Task: estimate the vdW-DF-cx result for Ba$_{2}$S$_{3}$ [I4$_{1}$md].
Answer: m$_{e}$* 0.60 m_e